compound  system  functional  remark  piezoelectric strain coefficient d33 [pm/V]  piezoelectric strain coefficient d31 [pm/V]  piezoelectric strain coefficient d15 [pm/V]  effective piezoelectric coefficient d33,f of a clamped film along c [pm/V]
wurtzite GaN containing 8.33 at.% antimony relative to total cations  stress-free, Ga44Sb4N48 SQS supercell, one configuration, monodomain  DFT (LDA)  the same calculation in r2SCAN+rVV10 missed its lab check  0.4  -0.1  -3.4  0.32